Within r2SCAN, Ba4Mg2In2Si3Ge in Fmm2 is found to have a density of states within about 0.4 eV of the Fermi level of 0.422 states/eV per atom.
Within LDA, BiVSe2Te2 in P2/m is found to have a density of states within about 0.4 eV of the Fermi level of 0.582 states/eV per atom and a largest spin moment on one atom of 0.733 μB.
Within PBEsol, ordered Si1.5Ge0.5C in Cm (-2.4% biaxial strain in the (001) plane, other dimensions held) is found to have a density of states within about 0.4 eV of the Fermi level of 0.147 states/eV per atom and a mean in-plane stress, positive in tension of -9.216 GPa.
Sb3Al3N2As4 in P3m1 was studied in PBEsol, where its density of states within about 0.4 eV of the Fermi level equals 0.270 states/eV per atom.
Within LDA, PbSi7 in Pm is found to have a density of states within about 0.4 eV of the Fermi level of 0.088 states/eV per atom.
Ni3S4 (trinickel tetrasulfide) in Fd-3m was studied in r2SCAN, where its density of states within about 0.4 eV of the Fermi level equals 0.550 states/eV per atom.
Within PBEsol, Be2NiZnAl2 in Pm is found to have a density of states within about 0.4 eV of the Fermi level of 0.323 states/eV per atom.
ordered As2Se0.5S0.5 in Pc was studied in r2SCAN+D3(BJ) (remark: doubtful), where its density of states within about 0.4 eV of the Fermi level equals 0.296 states/eV per atom.
Within LDA, VSTe in P3m1 is found to have a density of states within about 0.4 eV of the Fermi level of 0.857 states/eV per atom, a spin polarisation near the Fermi level of 37.46 % and a largest spin moment on one atom of 1.157 μB.
YTi4Cu3O12 in Im-3 was studied in PBEsol, where its density of states within about 0.4 eV of the Fermi level equals 0.211 states/eV per atom and its largest spin moment on one atom equals 0.428 μB.
Within PBE, CuVSeTe in Pmm2 is found to have a density of states within about 0.4 eV of the Fermi level of 0.942 states/eV per atom and a largest spin moment on one atom of 0.793 μB.
Within SCAN, TaPt3SSe7 in P3m1 is found to have a density of states within about 0.4 eV of the Fermi level of 0.248 states/eV per atom.
HfMo5CN5 in P3m1 (-1.5% biaxial strain in the (11-20) plane) was studied in PBE, where its density of states within about 0.4 eV of the Fermi level equals 0.402 states/eV per atom.
Co in Fm-3m was studied in PBE (remark: doubtful), where its density of states within about 0.4 eV of the Fermi level equals 2.306 states/eV per atom, its shear modulus (Hill average) equals 160.3 GPa, its Young's modulus (Hill average) equals 397.2 GPa, its highest zone-centre vibration of the computed cell equals 281.5 cm⁻¹, its Poisson's ratio (Hill average) equals 0.239 and its longitudinal speed of sound in a polycrystal equals 7.002 km/s. Measurements on it find a Young's modulus of 199.7 GPa (β (fcc), 298 K) and a Poisson's ratio of 0.337 (β (fcc), 298 K). Measurements on Co (P63/mmc) find a shear modulus of 76.532 GPa. Measurements on Co (hcp, P63/mmc) find a longitudinal speed of sound of 5798 m/s (polycrystal).
MoReSn2S8 in Pmm2 (+0.5% uniaxial strain along [001]) was studied in PBE, where its density of states within about 0.4 eV of the Fermi level equals 0.333 states/eV per atom.
Within PBEsol, TiPdSi2 in Pmc21 (+2% biaxial strain in the (010) plane) is found to have a density of states within about 0.4 eV of the Fermi level of 0.566 states/eV per atom.